Simulation summary

HSE06 run on MgCd2WO6 (space group R3) (remark: without LO-TO splitting) finished: ω_max(Γ) = 834 cm-1
PBEsol run on K2ThCu2S4 (space group C2/m), +0.5% biaxial strain in the (100) plane (remark: doubtful) finished: static εr = 11.7